DFT results

V2RuB2 (P4/mbm) by r2SCAN -> interband ε2 (3 eV) 24, interband ε2 (5 eV) 12
Ba2RuIrGe2 (P-4m2) by r2SCAN+rVV10 -> interband ε2 (0.5 eV) 3.6, interband ε2 (0.75 eV) 5.3, interband ε2 (1 eV) 21, interband ε2 (1.25 eV) 24, interband ε2 (1.5 eV) 20, interband ε2 (2 eV) 9.6
NiCu4Au (C2/m) by r2SCAN -> interband ε2 (3 eV) 9.1, interband ε2 (5 eV) 5.5
IrPt2Sn4 (R-3m) by r2SCAN -> interband ε2 (3 eV) 16, interband ε2 (5 eV) 8.3
Sc3Ag2Sn (Cmmm) by r2SCAN -> interband ε2 (0.5 eV) 29, interband ε2 (0.75 eV) 22, interband ε2 (1 eV) 17, interband ε2 (1.25 eV) 17, interband ε2 (1.5 eV) 16, interband ε2 (2 eV) 13
Mg3Pt5 (Cmmm) by r2SCAN -> interband ε2 (3 eV) 11, interband ε2 (5 eV) 5.6
Mg6RhGa12 (R-3) by r2SCAN -> interband ε2 (0.5 eV) 214, interband ε2 (0.75 eV) 132, interband ε2 (1 eV) 75, interband ε2 (1.25 eV) 53, interband ε2 (1.5 eV) 41, interband ε2 (2 eV) 29
Y3ZrAl8 (R3m) by r2SCAN -> interband ε2 (0.5 eV) 39, interband ε2 (0.75 eV) 35, interband ε2 (1 eV) 30, interband ε2 (1.25 eV) 28, interband ε2 (1.5 eV) 35, interband ε2 (2 eV) 36
Ta5Cr4Mn (P4/mmm) by r2SCAN -> interband ε2 (3 eV) 26, interband ε2 (5 eV) 15
TiNb2AlB8 (P6/mmm) by r2SCAN -> interband ε2 (0.5 eV) 48, interband ε2 (0.75 eV) 27, interband ε2 (1 eV) 28, interband ε2 (1.25 eV) 29, interband ε2 (1.5 eV) 24, interband ε2 (2 eV) 23
Li4CeCu3F12 (Im-3) by r2SCAN+U -> interband ε2 (0.5 eV) 0.00, interband ε2 (0.75 eV) 0.00, interband ε2 (1 eV) 0.00, interband ε2 (1.25 eV) 0.00, interband ε2 (1.5 eV) 0.00, interband ε2 (2 eV) 0.05
Pd7AuSe2 (I4/mmm) by r2SCAN -> interband ε2 (0.5 eV) 75, interband ε2 (0.75 eV) 49, interband ε2 (1 eV) 28, interband ε2 (1.25 eV) 27, interband ε2 (1.5 eV) 23, interband ε2 (2 eV) 21
NbCuGa2 (P4/mmm) by r2SCAN -> interband ε2 (0.5 eV) 17, interband ε2 (0.75 eV) 13, interband ε2 (1 eV) 11, interband ε2 (1.25 eV) 13, interband ε2 (1.5 eV) 13, interband ε2 (2 eV) 15
ScPdAl2 (Cmcm) by r2SCAN -> interband ε2 (0.5 eV) 39, interband ε2 (0.75 eV) 28, interband ε2 (1 eV) 30, interband ε2 (1.25 eV) 34, interband ε2 (1.5 eV) 26, interband ε2 (2 eV) 18
Ti5VC3 (C2/m) by r2SCAN -> interband ε2 (3 eV) 13, interband ε2 (5 eV) 8.2
ZrCu4Zn4 (I4/mmm) by r2SCAN -> interband ε2 (3 eV) 13, interband ε2 (5 eV) 8.1
SrLa3In4 (P4/mmm) by r2SCAN -> interband ε2 (3 eV) 7.8, interband ε2 (5 eV) 4.6
WRu2Ir (Amm2) by r2SCAN -> interband ε2 (0.5 eV) 103, interband ε2 (0.75 eV) 49, interband ε2 (1 eV) 36, interband ε2 (1.25 eV) 37, interband ε2 (1.5 eV) 38, interband ε2 (2 eV) 41
Sr2Zn3Si (Fmmm) by r2SCAN -> interband ε2 (0.5 eV) 61, interband ε2 (0.75 eV) 50, interband ε2 (1 eV) 32, interband ε2 (1.25 eV) 28, interband ε2 (1.5 eV) 24, interband ε2 (2 eV) 10
SrPd4Bi (F-43m) by r2SCAN -> interband ε2 (3 eV) 11, interband ε2 (5 eV) 6.1
La2Pt4ZnSi3 (P-4m2) by r2SCAN -> interband ε2 (0.5 eV) 67, interband ε2 (0.75 eV) 47, interband ε2 (1 eV) 27, interband ε2 (1.25 eV) 19, interband ε2 (1.5 eV) 19, interband ε2 (2 eV) 12
Ta2V3C4 (C2/m) by r2SCAN -> interband ε2 (0.5 eV) 63, interband ε2 (0.75 eV) 57, interband ε2 (1 eV) 39, interband ε2 (1.25 eV) 32, interband ε2 (1.5 eV) 25, interband ε2 (2 eV) 19
Nb2Co2Zn (P4/mbm) by r2SCAN -> interband ε2 (3 eV) 26, interband ε2 (5 eV) 12
Ca3CuIn3Si2 (P-62m) by r2SCAN -> interband ε2 (3 eV) 14, interband ε2 (5 eV) 5.0